Computed values

Formula	Space group	Theory	Remark	Magnetic moment [μB per atom]
monoclinic CsScHfO4	P2_1/m, No. 11	r²SCAN	-	0.00
Mn2OSe	P-4m2	r²SCAN	-	0.00
triclinic Cs7Fe3O8	P1, No. 1	r2SCAN+rVV10	-	0.28
tetragonal Na2InAlS4	I-4, No. 82	r2SCAN+rVV10	-	0.00
LaCuOS	P4/nmm	PBE	-	0.00
SrCa2UN4	Fmm2	r²SCAN	-	0.00
orthorhombic SrMnGe	Amm2, No. 38	r²SCAN	the magnetic order is undecided	0.47
tetragonal Sr2ZrF8	I-42m, No. 121	r²SCAN	-	0.00
trigonal CsCu3Te2	P-3m1, No. 164	r2SCAN+rVV10	-	0.00
monoclinic Li2FeO3	Cc, No. 9	r2SCAN+U	-	0.00
trigonal LaAl2Si2	P-3m1, No. 164	PBE	-	0.00
trigonal Bi2O2Se (bismuth oxyselenide)	P-3, No. 147	r2SCAN+D4	-	0.00
inverse trirutile Cr2WO6	P4_2/mnm, No. 136	PBE	-	0.00
monoclinic PdI2Br2	P2/c, No. 13	rev-vdW-DF2	-	0.00
hexagonal MnMo2N3	P6_3/mcm, No. 193	r²SCAN	-	0.54
monoclinic LiFeP2O7 (lithium iron(III) diphosphate)	C2, No. 5	PBE+U	-	0.00
Na2SrCo(PO4)2	P21/c	r²SCAN	the magnetic order is undecided	0.00
cubic Cu4Mn3ThO12	Im-3, No. 204	r²SCAN	the magnetic order is undecided	0.00
cubic Li9Mg7N8	F-43m, No. 216	PBEsol	-	0.00
trigonal LiMgFeF6	P-31c, No. 163	r²SCAN	-	0.00
orthorhombic YTh2SiN5	Ccce, No. 68	r²SCAN	-	0.00
trigonal KNa2LiBe2F8	P-3m1, No. 164	r²SCAN	-	0.00
perovskite Ti3AlC	-	r²SCAN	-	0.00
cubic ScCo3C	Pm-3m, No. 221	r²SCAN	-	0.64